{"compound": "gaseous NiCl2(NHMe2)", "system": "name: dichloro(dimethylamine)nickel", "method": "ωB97X-D3(BJ)", "Ni-Cl distance (center to ligand) [Å]": 2.140, "Ni-N distance [Å]": 2.030, "Cl-Ni-Cl angle [degrees]": 159, "smallest Cl-Ni-N angle [degrees]": 99, "largest Cl-Ni-N angle [degrees]": 103}
{"compound": "transition state of the gas-phase protolysis Ni(tmeda)Cl2 + HI → Ni(tmeda)ClI + HCl", "system": "triplet path; tmeda: tetramethylethylenediamine", "method": "ωB97X-D3(BJ)", "Ni-Cl distance (breaking bond) [Å]": 2.41, "Ni-Cl Mayer bond order (breaking bond)": 0.51, "H-I distance (breaking bond) [Å]": 1.84, "H-I Mayer bond order (breaking bond)": 0.53, "Ni-I distance (forming bond) [Å]": 2.83, "Ni-I Mayer bond order (forming bond)": 0.46}
{"compound": "gas-phase ligand exchange Ni(CH2CHCH2)Cp + AlCl3 → Ni(CH2CHCH2)Cl + AlCpCl2", "method": "ωB97X-D3(BJ)", "Ni-Cl distance (new bond in the first product) [Å]": 2.08, "Ni-Cl Mayer bond order (new bond in the first product)": 0.92, "Hirshfeld charge on the Ni in the first product [e]": 0.16, "Al-C distance (new bond in the second product) [Å]": 2.19, "Al-C Mayer bond order (new bond in the second product)": 2.18, "Hirshfeld charge on the Al in the second product [e]": 0.46}
{"compound": "gaseous NiCl2(SMe2)⁻", "system": "doublet, anion of: dichloro(dimethyl sulfide)nickel", "method": "ωB97X-D3(BJ)", "Ni-Cl distance (center to ligand) [Å]": 2.247, "Ni-S distance [Å]": 2.264, "Cl-Ni-Cl angle [degrees]": 152, "Cl-Ni-S angle [degrees]": 104}